Calculated properties

- reaction Mo(PhEt)2* → Mo(PhEt)* + PhEt* on Mo(321) precovered with 7.8 H per nm², 1.67 nm² cell, PhEt: ethylbenzene: rev-vdW-DF2 (remark: DFT didn't follow the whole path) Mo–C distance in the transition state, breaking bond 3.18 Å, modulus of the imaginary harmonic frequency of the transition structure on a rigid slab 59 cm^-1, net adsorbate charge at the transition state from Bader analysis -1.21 e, E$_{ZPE}$(TS) − E$_{ZPE}$(IS) -0.01 eV